Formula; Symmetry; System; Theory; Result
In₂N₃Y; P3̄m1; -; PBE; lowest zone-center optical phonon frequency (negative if imaginary) 92.99 cm-1
Co₄Fe₅V; P4/mmm; -; PET-OMat-S (machine-learned potential); lowest zone-center optical phonon frequency (negative if imaginary) 81.98 cm-1
BaO₆SrZr₂; P4/mmm; under 4.5 GPa; r²SCAN; electron effective mass 0.50 m₀
BrCu₂I; R3m; -; PBEsol; volume 24.4 Å^3/atom
InN₄ScY₂; I4/mmm; +2% equibiaxial strain in (110); revPBE; calculated minimum direct band gap 0.189 eV
S₃Se₄TeW₄; P3m1; -; HSE03; calculated minimum direct band gap 0.966 eV
AuNiSn₈; C222; -; PBE; ΔEf -0.09 eV atom⁻¹
C₂Si₉Sn; Cm; -2% uniaxial strain parallel to [010]; PET-OMat-S (machine-learned potential); volume 17.3 Å^3/atom